Computed values

Crystal & Space group & System & Method & Remark & Result & observed \\
\hline
In2GaAlS6 & P-6m2 & at a pressure of 2 GPa & revPBE+D3(BJ) & - & harmonic mean of the directional hole effective masses 0.825 m_0 & - \\
Mg4CdO5 & R-3m & - & PBE & doubtful & harmonic mean of the directional hole effective masses 1.016 m_0 & - \\
α-LaB3O6 & - & +2.4% (001) biaxial strain, out-of-plane dimension fixed & PBEsol & - & harmonic mean of the directional hole effective masses 2.074 m_0; strain energy per atom 8.893 meV atom⁻¹; mean in-plane stress σ_∥ (positive = tensile) 5.599 GPa & - \\
Cu2InAlO4 & P-3m1 & - & WC & doubtful & harmonic mean of the directional hole effective masses 3.275 m_0 & - \\
TaNbO5 & Pm & - & PBEsol & doubtful & harmonic mean of the directional hole effective masses 1.918 m_0 & - \\
InGa2Al2As5 & Cm & -1% (001) biaxial strain & PBE & - & harmonic mean of the directional hole effective masses 0.109 m_0; strain energy per atom 1.838 meV atom⁻¹; mean in-plane stress σ_∥ (positive = tensile) -1.163 GPa & - \\
CdZn2Se3 & P3m1 & - & r2SCAN & - & harmonic mean of the directional hole effective masses 0.366 m_0 & - \\
PbMg2Se3 & P-3m1 & - & LDA (VWN)+SOC & - & harmonic mean of the directional hole effective masses 0.251 m_0 & - \\
15R-ZnS & - & - & PBEsol & - & harmonic mean of the directional hole effective masses 0.388 m_0 & ZnS (phase not stated): hole mass 0.58 m_e \\
ScYAlN3 & P3m1 & - & AM05 & doubtful: the gap is so narrow that the bands may be inverted & harmonic mean of the directional hole effective masses 0.418 m_0 & - \\
Ta2O5 & Cmmm & +2% (100) biaxial strain, out-of-plane dimension fixed & GLLB-SC & doubtful & harmonic mean of the directional hole effective masses 2.475 m_0 & - \\
Zn6S2Se3Te & P3m1 & - & PBE+D3(BJ)+U & - & harmonic mean of the directional hole effective masses 0.319 m_0 & - \\